r2SCAN run on amorphous InGaZnO4 (cooled at 3 K/ps), metal atom (of those within 4 Å) whose 1s level changes most at an O vacancy (charge +2) (remark: such values missed their lab check, which had only other elements; a learned potential made the glass; some sites include a lasting rearrangement of the glass) finished: size of the quadrupole coupling C_Q of ¹¹⁵In (mean over 11 sites where that is In) = 261 MHz, size of the quadrupole coupling C_Q of ¹¹⁵In (lowest of 11 sites where that is In) = 94 MHz, size of the quadrupole coupling C_Q of ¹¹⁵In (highest of 11 sites where that is In) = 473 MHz, scatter (1σ) of the size of the quadrupole coupling C_Q of ¹¹⁵In (over 11 sites where that is In) = 111 MHz, size of the quadrupole coupling C_Q of ¹¹⁵In (mean over the 3 sites where it's bonded to 4 O) = 253 MHz, size of the quadrupole coupling C_Q of ¹¹⁵In (mean over the 6 sites where it's bonded to 5 O) = 260 MHz